Computed values

## SiO2 (I-4), (110) surface, 12.5 Å film
DFT-PBE results
mean distance to the nearest neighbour: 1.606 Å
distance between the film's outermost nuclei: 11.91 Å
shortest distance between two atoms: 1.523 Å

## Bi1 Nb1 (110) (I41md), 8.2 Å film
DFT-PBE results
mean distance to the nearest neighbour: 2.691 Å
distance between the film's outermost nuclei: 6.978 Å
shortest distance between two atoms: 2.510 Å

## ferroelectric LiNbO3 (R3c), (11-20) surface, 10.3 Å film
DFT-PBEsol results
mean distance to the nearest neighbour: 1.878 Å
distance between the film's outermost nuclei: 9.627 Å
shortest distance between two atoms: 1.767 Å

## Co1 Ni2 Si6 (100) (I4/mmm), 3.8 Å film
DFT-PBE results
mean distance to the nearest neighbour: 2.276 Å
distance between the film's outermost nuclei: 2.833 Å
shortest distance between two atoms: 2.211 Å

## Hf2 N2 Se1 (10-11) (P-3m1), 5.6 Å film
DFT-r2SCAN results
mean distance to the nearest neighbour: 2.150 Å
distance between the film's outermost nuclei: 4.142 Å
shortest distance between two atoms: 1.962 Å

## Cu (Fm-3m), (111) surface, 10.3 Å film
DFT-PBEsol results
mean distance to the nearest neighbour: 2.513 Å
distance between the film's outermost nuclei: 8.198 Å
shortest distance between two atoms: 2.511 Å

## Al4 Cu1 Ru1 (100) (I422), 12.0 Å film
DFT-PBE results
mean distance to the nearest neighbour: 2.512 Å
distance between the film's outermost nuclei: 10.28 Å
shortest distance between two atoms: 2.454 Å

## Al1 Ga1 O3 (010) (Cc), 11.2 Å film
DFT-r2SCAN results
mean distance to the nearest neighbour: 1.728 Å
distance between the film's outermost nuclei: 9.823 Å
shortest distance between two atoms: 1.675 Å